Simulation summary

Within DFT-HSE06, an O vacancy plus N close to the interface between HfO2 and the (0001) face of GaN (amorphous HfO2 on GaN(0001) (Ga face), interface no. 1, 0.8 Å from the interface into the HfO2) (remark: one site in one model; this method missed its lab check) is found to have a Fermi-contact term A_iso for N-14, atom of highest spin density, q = 0 of 23.8 MHz.

The band of the symmetric N-C stretch of CH3 bonded to N (3 modes per cell) at the reacting site after the step Hf-O-H* + Zr(NMe2)4 → Hf-O-Zr(NMe2)3* + HNMe2 (earlier: HfCl4 binds at O-H and loses Cl as HCl, then H2O replaces the grafted group's Cl with OH, releasing HCl (three times)) on α-cristobalite SiO2(101) with 4.9 single silanols per nm² (1.6 nm² cell) was studied in r2SCAN+rVV10 (remark: such values missed their lab check in r2SCAN+rVV10; the product may have lower forms), where its mean harmonic wavenumber weighted by IR intensity equals 971 1/cm and its harmonic frequency of the deuterated isotopologue (D replacing H) equals 840 1/cm.

Within harmonic transition-state theory on optB88-vdW//rev-vdW-DF2, the reaction Mo(PhEt)2* → Mo(PhEt)* + PhEt* on Mo(110) precovered with 4.6 O per nm² (1.75 nm² cell, PhEt: ethylbenzene) (remark: the same calculation in rev-vdW-DF2 missed its lab check on clean surfaces' barriers; the path may rise further; only an estimate, as no saddle converged; may be too fast, as any rise to the separated fragments isn't counted) is found to have a log₁₀ of the forward rate constant kf (s⁻¹) at 200 °C of 3.1, a log₁₀ of the forward rate constant kf (s⁻¹) at 300 °C of 4.7 and a log₁₀ of the forward rate constant kf (s⁻¹) at 400 °C of 5.8.

Within LAK on r2SCAN geometries, Si-doped AlAs (F-43m, 6.8×10²⁰ cm⁻³, 3.12% of As sites substituted) (periodic dopants in charge state q = 0, undoped lattice parameters from r2SCAN, w/o SOC) (remark: not checked against measurements) is found to have a depth of the Fermi level below the VBM of 0.119 eV and an E_CBM − EF of 2.160 eV.

A nearest-neighbor Be_C–V_C pair in diamond (C) (N↑ − N↓ equivalent to 2 μB at q = -2 and 1 μB at q = -3) was studied in DFT-r2SCAN (remark: an unsure charge correction; this method missed its lab check), where its triple acceptor level (2−/3−) above Ev equals 4.35 eV and its triple acceptor level (2−/3−) below Ec equals 0.01 eV.

Within RPBE on rescaled PBEsol geometries, a self-supporting film (orientation (100), thickness 1.73 nm) of Ni (#225) (10-layer slab at 300 K, current in the [001] direction) (remark: not checked against measurements; a lower magnetic state may have been missed) is found to have a G_ball/W (ΔEF = -0.2 eV) of 33.0 G₀/nm, a G_ball/W (ΔEF = -0.1 eV) of 34.0 G₀/nm, a G_ball/W (ΔEF = +0.1 eV) of 33.9 G₀/nm and a G_ball/W (ΔEF = +0.2 eV) of 28.1 G₀/nm.

Within r2SCAN with semicore states, a Ga atom (bonded to 4 O at 1.83 to 1.94 Å) in a-InGaZnO (In:Ga:Zn = 1:4:1) (defect-free, melt-quenched sample 8) (remark: such values missed their lab check; a learned potential made the glass) is found to have a ⁷¹Ga quadrupolar coupling constant C_Q of 14.3 MHz.

Within HSE06 ΔSCF on r2SCAN+rVV10 geometries, a C atom (in C4H10N; bonded to 3 H and C; one of 2 alike) of reacted SiH2(NEt2)2 (split into C4H12NSi (on Si) and C4H10N (on Si)) on bare Si(100) p(2×2) surface with tilted dimers (coverage = 0.42/nm2) (remark: not checked against measurements; other products may be lower) is found to have a C 1s CLS referenced to C bonded to 3 H and C in the free SiH2(NEt2)2 molecule of -0.75 eV.

Within DFT-PBEsol, perovskite CaTiO3 with 1 Ga for Ti and 1 Ta for Ti in 8 formula units (lowest arrangement found, stress-free, space group P1, pseudocubic axes a ≤ b ≤ c) (remark: the same calculation in PBEsol on the r2SCAN+rVV10 structure missed its lab check) is found to have an optical dielectric constant along the a axis of 5.75, an ion-clamped dielectric constant along b of 5.81 and an optical permittivity ε∞ along c of 5.72.

The Ni_Al defect in wurtzite AlN (#186) (charge +1, spin 1, about C3v symmetry, nucleus: Al with 4 N at 1.88 to 1.90 Å, 3.14 Å from the atom with the most spin, mean of 6 alike) was studied in PBEsol on HSE06 geometries (remark: may be spin-contaminated; the sign means little, as η is near 1), where its ²⁷Al CQ equals 2.30 MHz.

An N atom (bonded to 2 C and Si, and to Hf of the surface) of intact adsorbed SiMe3(NMe2) on fluorinated monoclinic HfO2(001), with 7.6 bridging F per nm² (coverage 0.95 per nm²) was studied in r2SCAN on r2SCAN+rVV10 geometries (remark: one of several forms of this termination; the surface is metastable, as it has a lower form), where its ground-state Bader charge of N equals -1.45 e, its net Bader charge of the core-ionized nitrogen atom, core-hole charge included equals -1.29 e and its extra electrons in the adsorbate's Bader volumes with the core hole relative to the ground state (overestimate of charge transfer) equals 0.15.

A C atom (in C5H7O2, which has no bond to the surface; bonded to H and 2 C) of reacted acetylacetone (enol) (split into C5H7O2 (with no bond to the surface) and H (on N)) on GaN(10-10) fully covered with Ga-NH2 and N-H groups (one NH2 per top Ga, one H per top N) (coverage = 1.01/nm2) was studied in PBEsol ΔSCF on r2SCAN+rVV10 geometries (remark: its lab check passed, but had no case like this; other products may be lower), where its EB(C 1s) (adsorbate-free surface E_vac = 0, calibrated to one experimental line) equals 288.13 eV.

Within r2SCAN+rVV10, the reaction C2H2(g) → C2H2* (addition to dangling bonds; one C atom bonds to each site) at two top atoms that face each other across a trough (bare Si and bare C) on otherwise H-covered 4H-SiC(11-20) (1.07 nm² cell) is found to have a C-Si bond length of the newly formed bond in the product of 1.87 angstrom and an interatomic distance of the newly created C-C bond in the reaction product of 1.51 angstrom.

initially bare tetragonal SrTiO3(001), TiO2-ended, after replacing 2.5 O per nm² by 2 Cl each (1.21 nm² cell) was studied in rev-vdW-DF2//r2SCAN+rVV10, where its change in vacuum level on surface modification, aligned to the potential in the slab interior equals 1.55 eV.

the reaction AlH2(hfac)* → AlH(hfac)* + H* on Cu(111) (hfac: hexafluoroacetylacetonate) was studied in RPBE//rev-vdW-DF2 (remark: a bond is so stretched that an adsorbate may be little more than its pieces; the saddle is mainly another motion than the bond's breaking; the top lies below the separated reactants or products), where its reaction barrier measured from the adsorbed reactant equals -0.01 eV.

Within G0W0@ωB97X-D3(BJ)//ωB97X-D3(BJ), gaseous AlMe3(NCMe) (name: (acetonitrile)trimethylaluminium) is found to have an EB of occupied level 1 (numbered from the HOMO, degenerate levels grouped) of 9.0 eV.

An N atom (in C12H33HfN4; bonded to 2 C and Hf; one of 3 alike) of reacted Hf(NEtMe)4 (turned into C12H33HfN4 (with H from the slab, on O)) on β-Si3N4(0001) with 6.0 OH and 6.0 NH per nm² (coverage 0.67 per nm²) was studied in r2SCAN on r2SCAN+rVV10 geometries (remark: the surface is metastable, as it has a lower form; other products may be lower), where its ground-state Bader charge of N equals -1.28 e, its net Bader charge of the core-ionized nitrogen atom, core-hole charge included equals -1.20 e, its extra electrons in the adsorbate's Bader volumes with the core hole relative to the ground state (overestimate of charge transfer) equals 0.10 and its range of initial-state N 1s core-level shifts among like atoms (max − min) equals 0.60 eV.

Within DFT-r2SCAN, hydrogen at an interstitial site near the junction of orthorhombic-phase Hf0.5Zr0.5O2(100) and amorphous SiO2 (6.2 Å into orthorhombic Hf0.5Zr0.5O2 from interface 2, bonded to 1 O in charge state +1 and to 1 Hf + 1 Zr in charge state -1) (remark: one site in one model; a metastable level in HSE06; the H stays a proton, with its electrons on the stack's own atoms; its depth differs with its charge; the same calculation in HSE06 missed its lab check) is found to have a thermodynamic transition level (+1/0) with respect to the valence band maximum of orthorhombic Hf0.5Zr0.5O2 of 4.40 eV.

the surface reaction CH2* → CH* + H* over θ-CuAl2(101) (Al/Cu termination) was studied in harmonic transition-state theory on optB88-vdW//rev-vdW-DF2 (remark: the same calculation in rev-vdW-DF2 missed its lab check on barriers), where its log₁₀ of the forward rate constant kf (s⁻¹) at 200 °C equals 1.3, its log₁₀ of the forward rate constant kf (s⁻¹) at 300 °C equals 3.3, its log₁₀ of the forward rate constant kf (s⁻¹) at 400 °C equals 4.8 and its 300 °C reverse rate constant per site at unit coverages, log10(k/s⁻¹) equals 5.2.

C at the Σ13 (510)[001] symmetric tilt grain boundary in bcc W (1.3 solute atoms per nm²) was studied in DFT-PBEsol (remark: the same calculation in r2SCAN missed its lab check), where its E_seg at the most stable site (reference: most stable site in bulk W, negative = bound) equals -3.06 eV.

Within r2SCAN+rVV10, single Sn atom on freestanding 1H-phase MoS2 monolayer with two S vacancies on opposite faces at nearest sites (remark: this method missed its lab check) is found to have a transition-state energy for penetration relative to the free atom of 0.63 eV.

Within LAK with a full core hole on r2SCAN geometries, the O atom (of those within 4 Å) whose 1s level changes most at an O vacancy (charge +2) in amorphous oxide of Ga and Zn in the atomic ratio 1:5 (remark: such values missed their lab check; a learned potential made the glass; some sites include a lasting rearrangement of the glass) is found to have an onset energy E_onset of the O K absorption edge at 0.25 Mb (average of the 3 sites with a first coordination shell of 3 Zn, 1 eV broadening, calibrated against the measured ZnO peak) of 531.11 eV, an onset energy E_onset of the O K absorption edge at 0.25 Mb (average of the 7 sites with a first coordination shell of 4 Zn, 1 eV broadening, calibrated against the measured ZnO peak) of 531.78 eV, a mean O K-edge centroid energy for 29 sites (528–548 eV window, 1 eV broadening, calibrated against the experimental ZnO peak) of 538.59 eV, a centre of gravity of the oxygen K-edge X-ray absorption from 528 to 548 eV, with 1 eV broadening and the energy scale set by the measured ZnO peak, smallest of 29 site values of 538.25 eV, an O K-edge XANES centroid energy (max. of 29 sites, range 528–548 eV, broadening 1 eV, calibrated to the expt. ZnO peak) of 538.99 eV and a site-to-site scatter of the normalized first moment of the O K-edge absorption spectrum (1σ, 29 sites) of 0.18 eV.

the abstraction reaction Ta(CH3)3Cl2 + Br → Ta(CH2)(CH3)2Cl2 + HBr in the gas phase was studied in transition-state theory with Eckart tunneling on PBE0-D3(BJ)//ωB97X-D3(BJ) (remark: not checked against measurements), where its log10 k_HPL at 100 °C (k in cm³/molecule/s) equals -15.0, its log10 k_HPL at 200 °C (k in cm³/molecule/s) equals -14.2, its log10 k_HPL at 300 °C (k in cm³/molecule/s) equals -13.6 and its log10 k_HPL at 400 °C (k in cm³/molecule/s) equals -13.1.

a shorted metal-ferroelectric-metal structure of Pca2_1 Hf0.5Zr0.5O2(001) with O-terminated IrO2(100) as top and bottom electrodes (8 cation planes thick, ordered alloy, rutile IrO2 strained to fit the film, abrupt single-domain model, polarization counted from cubic fluorite, with 1/2 O removed for each outermost cation at its top interface, polarized away from the top interface) was studied in r2SCAN+rVV10 (remark: not checked against measurements; the reference film became distorted at an interface), where its Δ(E_CBM − EF) at the top interface relative to the stoichiometric termination equals -1.20 eV.